| Compound | Space group | System | Theory | Remark | Result |
|---|---|---|---|---|---|
| Cs4CaCr3Br12 | Im-3 | - | r2SCAN meta-GGA | - | enthalpy of formation -1.66 eV/atom |
| PdSn2 | No. 140 | - | r2SCAN meta-GGA | - | magnetic moment 0.00 μB/atom |
| Li4Cu4O5 | I4mm | - | r2SCAN meta-GGA | the magnetic order is undecided | magnetic moment 0.15 μB/atom |
| IrMg2Ru4Si3 | No. 160 | - | r2SCAN meta-GGA | - | mean atomic volume 13.0 Å^3/atom |
| FeO2 | No. 70 | - | r2SCAN+U | - | crystal density 4.16 g/cm3; ΔE vs. competing phases 286 meV per atom |
| In2MgSe4 | No. 12 | gap: G0W0, wavelength: 589, thickness: 500 | r2SCAN+rVV10 with independent particles and G0W0's gap | - | difference in optical absorption threshold between polarizations 0.11 eV; absorption coefficient at 589 nm 0.00 per μm; photovoltaic efficiency limit for an absorber thickness of 500 nm 9.8 %; ion-clamped dielectric constant within the independent-particle approximation (IPA) 6.00 |
| As2BaLi2 | No. 139 | - | DFT (PBE) | - | enthalpy of formation -0.88 eV/atom |
| BiCl2F6K | No. 194 | - | GW (G0W0 from HSE06) | - | calculated band gap E_g 5.98 eV |